We ran DFT-PBEsol on tetragonal WPd₃ in No. 139 (at 5 GPa) and found that its mean density of states in a window of roughly ±0.2 eV centred on EF is 0.639 states/eV per atom and its mean magnitude of the group velocity on the Fermi surface is 4.010 10⁵ m/s. We ran r2SCAN+SOC on rhombohedral Rh₂Cu₃ in No. 166 (+0.5% biaxial strain in the (0001) plane) and found that its mean density of states in a window of roughly ±0.2 eV centred on EF is 0.850 states/eV per atom, its energy relative to the unstrained structure is 0.811 meV atom⁻¹ and its avg. in-plane stress (+ = tension) is 1.921 GPa. We ran DFT-PBEsol on Hf2RuCu in Fm-3m (-0.8% uniaxial strain along [110]) and found that its mean density of states in a window of roughly ±0.2 eV centred on EF is 0.731 states/eV per atom, its mean magnitude of the group velocity on the Fermi surface is 3.806 10⁵ m/s, its energy relative to the unstrained structure is 0.441 meV atom⁻¹ and its uniaxial stress (tension positive) is -1.078 GPa. When trigonal TiMoSi₂C₄ in No. 156 (at 4 GPa) is calculated with DFT-PBEsol, the mean density of states in a window of roughly ±0.2 eV centred on EF is 0.274 states/eV per atom. We ran vdW-DF-C09 on tetragonal TiNi₅P in No. 123 and found that its mean density of states in a window of roughly ±0.2 eV centred on EF is 0.523 states/eV per atom. When tetragonal Hf₃Te₂ in No. 139 (-0.75% biaxial strain in the (001) plane) is calculated with r2SCAN-L, the mean density of states in a window of roughly ±0.2 eV centred on EF is 0.434 states/eV per atom. When rhombohedral ordered Zn₀.₇₅Cd₀.₂₅ in No. 166 (on the lattice of Zn3In) is calculated with DFT (r2SCAN), the mean density of states in a window of roughly ±0.2 eV centred on EF is 0.332 states/eV per atom, the intraband plasma frequency ωp (isotropic average) is 10.32 eV, the in-plane Drude plasma frequency is 10.84 eV, the c-axis Drude plasma frequency is 9.218 eV, the directionally averaged resistivity–mean free path product is 7.146 10⁻¹⁶ Ω m² and the product of resistivity and electron mean free path in the ab plane is 6.562 10⁻¹⁶ Ω m². We ran DFT-PBEsol on tetragonal LaCr₂Si₂C in No. 123 (+1% uniaxial strain along [001]) and found that its mean density of states in a window of roughly ±0.2 eV centred on EF is 0.729 states/eV per atom, its energy relative to the unstrained structure is 1.139 meV atom⁻¹ and its uniaxial stress (tension positive) is 2.510 GPa. We ran hybrid DFT (HSE06) on In2SnGeSe4 in P2/m and found that its mean density of states in a window of roughly ±0.2 eV centred on EF is 0.374 states/eV per atom, its shear modulus (VRH average) is 20.86 GPa, its E_VRH is 55.66 GPa, its ν_VRH is 0.334, its polycrystalline P-wave velocity is 3.693 km/s and its polycrystalline transverse sound velocity is 1.843 km/s. When cubic NbRh₇ in No. 225 is calculated with SCAN, the mean density of states in a window of roughly ±0.2 eV centred on EF is 0.903 states/eV per atom. When tetragonal ordered Zr₀.₅Ti₀.₅NiGe₂ in No. 99 is calculated with rev-vdW-DF2, the mean density of states in a window of roughly ±0.2 eV centred on EF is 0.702 states/eV per atom. We ran rMS-RPBEl on trigonal Mg₆Ag₂Pd in No. 164 and found that its mean density of states in a window of roughly ±0.2 eV centred on EF is 0.308 states/eV per atom.